| formula | method | remark | reaction barrier measured from the adsorbed reactant [eV] | transition-state energy referenced to the vapour-phase reactant [eV] |
|---|---|---|---|---|
| the reaction CH3NH2* → CH3NH* + H* on Si/Ti-terminated Ti5Si3(0001) | rev-vdW-DF2 | this method missed its lab check; the program warned about an electronic state | 0.68 | -0.74 |